{"compound": "Pt5Ge2", "space_group": "C2/c", "method": "r2SCAN", "occupation n_5d per Pt atom": 9.0, "centroid of the occupied Pt 5d PDOS (EF = 0) [eV]": -3.50, "occupation n_4s per Ge atom": 1.4, "centroid of the occupied Ge 4s PDOS (EF = 0) [eV]": -9.78, "occupation n_4p per Ge atom": 2.7, "centroid of the occupied Ge 4p PDOS (EF = 0) [eV]": -4.99}